Simulation summary

According to DFT (r2SCAN), ZrTe (0001) (P-3m1, no. 164) has a surface energy of 0.06 J/m².
According to DFT (PBEsol), the (110) surface of V2TcSi (F-43m) has a surface energy of 2.47 J/m².
According to r²SCAN+rVV10, LiZn3InS5 (310) (P1, no. 1) has a surface energy of 0.70 J/m².
At the r²SCAN+rVV10 level, the (11-20) surface of Li3Sb(OH)6F2 (R-3m) shows a surface energy of 0.57 J/m².
At the DFT (r2SCAN) level, Ni3GaSi5 (100) (Imm2, no. 44) (no spin) shows a surface energy of 1.39 J/m².
At the DFT (r2SCAN) level, Ag24RuSb7O32 (001) (C2, no. 5) shows a surface energy of 0.69 J/m².
According to DFT (r2SCAN), the (2-11) surface of Sc5AsS6 (P1) has a surface energy of 0.58 J/m².
According to DFT (r2SCAN), ScHf2TaC4 (01-18) (R-3m, no. 166) has a surface energy of 1.72 J/m².
According to DFT (r2SCAN), the (0001) surface of Sc2Re3Si (P63/mmc) has a surface energy of 2.05 J/m².
At the DFT (r2SCAN) level, Ba3SrCa2Mo2O12 (112) (P-4m2, no. 115) shows a surface energy of 1.05 J/m².
At the DFT (r2SCAN) level, the (211) surface of HgNbO3 (Pm-3m) (remark: perhaps lowered by a distortion) shows a surface energy of 0.28 J/m².
At the DFT (r2SCAN) level, TaIrB (101) (Pnma, no. 62) shows a surface energy of 2.94 J/m².